First-principles data

At the DFT-HSE06 level, triclinic iron orthovanadate (space group P-1, no. 2) shows a calculated Eg^dir of 3.63 eV and a D_calc of 3.65 g/cm3. Measurements on FeVO4 (P-1) find an optical gap of 2.1 eV and a density of 3.6 g/cm³. At the DFT-HSE06 level, LiZrPdGa (space group F-43m, no. 216) shows a calculated Eg^dir of 1.64 eV and a D_calc of 7.31 g/cm3. At the DFT-PBE level, CuPN2 (space group P42/mmc, no. 131) shows a calculated Eg^dir of 1.24 eV. At the DFT-HSE06 level, Rb2SF6 (space group R3m, no. 160) shows a calculated Eg^dir of 5.32 eV. At the DFT-HSE06 level, KPt2InS6 (space group C2/m, no. 12) shows a calculated Eg^dir of 2.73 eV. At the DFT-HSE06 level, CaHBO3 (space group P21) shows a calculated Eg^dir of 6.50 eV. At the DFT-r2SCAN level, SrSc2ThO6 (space group Pmn21, no. 31) shows a calculated Eg^dir of 4.75 eV. At the DFT-HSE06 level, Cs2(OH)2·H2O (space group Pmm2) shows a calculated Eg^dir of 4.92 eV. At the DFT-HSE06 level, rubidium hexafluorotitanate(IV) (space group P-3m1, no. 164) shows a calculated Eg^dir of 7.23 eV. According to DFT-HSE06, Hf3Te2S2Br4 (space group C2/m, no. 12) has a calculated Eg^dir of 0.59 eV. According to DFT-HSE06, SrCa2WO6 (space group R3, no. 146) has a calculated Eg^dir of 4.79 eV and a calculated band gap with SOC of 4.72 eV. At the HSEsol level, RbTlSe2 (space group I-4m2, no. 119) shows a calculated Eg^dir of 1.14 eV, a calculated band gap with SOC of 1.03 eV, a D_calc of 5.99 g/cm3 and a decomposition energy (negative if stable) of 36 meV atom⁻¹. At the r2SCAN+U level, ZnFe3O6 (space group R3, no. 146) shows a calculated Eg^dir of 0.69 eV. According to r2SCAN+rVV10, I3Br (space group Pmm2, no. 25) (no spin) has a calculated Eg^dir of 0.76 eV. According to DFT-PBE, manganous sulfide (space group P-43m, no. 215) has a calculated Eg^dir of 1.42 eV. At the r2SCANh level, Zn3SiSb2Te2 (space group P-4m2) shows a calculated Eg^dir of 0.83 eV and a D_calc of 5.37 g/cm3.